Calculated properties

Within HSE06, hafnium at the silicon position next to a hydrogen interstitial defect (Hf(Si)–Hᵢ) in low quartz (silica) (charge 0, spin 1/2, about C1 symmetry, nucleus: Hf with 4 O at 1.91 to 1.93 Å and 1 H at 2.34 Å, part of the defect, 2.34 Å from the atom with the most spin) (remark: this charge is never the stable one) is found to have a net spin on the atom (in its Voronoi cell) of 0.009 electrons, a net p spin on the atom (in its PAW sphere) of 0.002 electrons and a net d spin on the atom (in its PAW sphere) of 0.002 electrons.
Ca₂Cu₂Ga in Immm, #71 (r2SCAN structure, axes a < b < c) was studied in PBEsol, where its mean Fermi velocity equals 6.30 ×10⁵ m/s.
Within HSE06, tungsten at the gallium position (W(Ga)) in beta-gallium oxide in C2/m, #12 (in its lowest form at each charge) (remark: the supercell may bias an open shell's anisotropy; not checked against measurements) is found to have a transition level above the valence band top at a hydrostatic volume change of -1.5% (+3/+2) of 1.927 eV, a transition level above the valence band top at a hydrostatic volume change of +1.5% (+3/+2) of 2.000 eV, a transition level above the valence band top at -2% biaxial strain in the (001) plane (+3/+2) of 1.957 eV, a transition level above the valence band top at +2% biaxial strain in the (001) plane (+3/+2) of 1.893 eV, a transition level above the valence band top at -1% strain under uniaxial stress along [100] (+3/+2) of 1.977 eV and a transition level above the valence band top at +1% strain under uniaxial stress along [100] (+3/+2) of 1.949 eV.
Within CCSD(T)//ωB97X-D3(BJ), gaseous GeCl2(NCMe) (name: (acetonitrile)dichlorogermanium) (remark: not checked against measurements) is found to have a vertical ionization energy of 9.33 eV, an adiabatic ionization energy of 8.44 eV, an adiabatic electron affinity (the anion is in loosely held pieces) of 1.51 eV and an anion vertical detachment energy (the anion is in loosely held pieces) of 2.16 eV.
the oxidative addition RhCl(CO)₂(g) + CH₄(g) → RhH(CH₃)Cl(CO)₂(g) was studied in CCSD(T)//ωB97X-D3(BJ) (remark: the same calculation in ωB97M-V missed its lab check on activation energies; its basis overbinds saddles with such heavy atoms, so the barrier is probably too low), where its activation enthalpy at 298 K (from separated reactants, singlet path) equals 56.4 kJ/mol.
Within rev-vdW-DF2, the Al-terminated Al₃Ti(110) surface with one Al atom at 1.1 Å depth replaced by Ga is found to have a height of Ga above the clean surface's top atoms of -0.99 Å, a displacement of Ga from the lattice site of 0.12 Å, a distance from Ga to the nearest Ti of 2.70 Å, a distance from Ga to the nearest Al of 2.75 Å, a Bader charge of Ga of -0.82 e and a largest displacement of a host atom of 0.03 Å.
Within transition-state theory on optB88-vdW//r2SCAN+rVV10, the reaction O-H* + Ru(EtCp)(dmpd) → O-Ru(dmpd)* + EtCpH (Ru(EtCp)(dmpd) = (2,4-dimethylpentadienyl)(ethylcyclopentadienyl)ruthenium) on a-Al₂O₃ slab with 7.2 surface OH per nm² (1.11 nm² cell, gas at 10 Pa) (remark: r2SCAN+rVV10 missed its lab check on sticking probabilities; crowded by its periodic images; one patch of a glass that a learned potential made; the slab has a lower form; with estimated vibrations) is found to have a log10 of the rate constant of the reaction from the adsorbed state in s⁻¹ (250 °C) of -3.3.
Within r2SCAN+rVV10//rev-vdW-DF2, the elementary step MoO₂Cl₂* + B* → MoO₂Cl* + BCl* on Mo(321) (remark: the same calculation in rev-vdW-DF2 missed its lab check; only an estimate, as no saddle converged) is found to have an activation barrier from the separately adsorbed reactants of 1.34 eV.
gaseous RhClBr⁻ (triplet, anion of: bromochlororhodium) was studied in ωB97X-D3(BJ), where its Hirshfeld charge on the Rh atom equals -0.02 e, its Hirshfeld charge on the Cl atom equals -0.49 e, its Hirshfeld charge on the Br atom equals -0.49 e, its Hirshfeld spin population on the Rh atom equals 1.81, its Hirshfeld spin population on the Cl atom equals 0.09 and its Hirshfeld spin population on the Br atom equals 0.09.
Within r2SCAN+rVV10, the reaction GeH4(g) → GeH3* + H* (dissociative adsorption) at the two atoms of one dimer (bare Si and bare Si) on adsorbate-free Si₀.₅Ge₀.₅(001)-(2×1) with its in-plane lattice constrained to that of Si (−2.0%) (2.36 nm² cell) (remark: not checked against measurements; one random arrangement of the alloy) is found to have an adsorption energy before reaction (negative if bound) of -0.56 eV and a reaction energy (from the separated reactants to the product) of -2.32 eV.
Within B2GP-PLYP-D3(BJ)//ωB97X-D3(BJ), the gas-phase electron-impact dissociative ionization AsO₂Cl + e⁻ → Cl⁺ + AsO₂ + 2e⁻ (remark: not checked against measurements) is found to have a thermochemical threshold energy at 0 K of 15.44 eV.
one Na atom on defect-free freestanding single-layer 1H-TaS₂ (at the transition state for passing through) was studied in rev-vdW-DF2, where its distance from the sheet's mid-plane equals 1.14 Å, its Bader charge of Na equals 0.81 e, its Hirshfeld moment of Na equals 0.00 μB, its net spin moment equals 0 μB, its shortest Na-S distance equals 2.46 Å and its shortest Na-Ta distance equals 3.22 Å.
Within PBEsol, t-HfO₂:Er (P42/nmc) with 18.8% Er on the cation sublattice and 4.69% charge-compensating V_O on the O sublattice (stress-free, one quasi-random Hf26Er6O61 cell) (remark: not checked against measurements; the tetragonal cell is distorted, and is tetragonal only on average; nearer to cubic than to tetragonal) is found to have a shortest edge of the pseudocubic cell of 5.097 Å, a middle edge of the pseudocubic cell of 5.108 Å and a longest edge of the pseudocubic cell of 5.127 Å.
Within r2SCAN, a Zn atom (bonded to 4 O; 2.66 Å from the defect) at interstitial H (charge +1; as a hydroxyl; nearest metals Zn at 2.3 Å, Zn at 2.4 Å, In at 2.6 Å, Zn at 2.7 Å and Ga at 2.9 Å) in low-density a-InGaZnO₄ model with ρ = 4.75 g·cm⁻³ (remark: not checked against measurements; a learned potential made the glass; without the cell's charged background, about 0.2 eV higher per unit of positive charge; with the core hole its sign may differ) is found to have an initial-state Zn 1s binding-energy shift (relative to its element's mean in the defect-free film) of 0.20 eV and an initial-state Zn 1s binding-energy shift (relative to the same atom without the defect) of 0.51 eV.
the reaction HF* + O* → OH* + F* on W(110) was studied in optB88-vdW//rev-vdW-DF2 (remark: the same calculation in rev-vdW-DF2 missed its lab check), where its activation barrier from the separately adsorbed reactants equals 0.00 eV.
A Cl atom (bonded to Hf, and to Ru of the surface; one of 2 alike) of intact adsorbed HfCl4 on Ru(0001)-(2×2) with 0.25 ML of O in hcp sites (coverage 0.99 per nm²) was studied in r2SCAN ΔSCF on r2SCAN+rVV10 geometries (remark: its lab check passed, but had no case like this), where its core-level Cl 2p3/2 binding energy (from the Fermi level, calibrated to one measured line) equals 198.58 eV.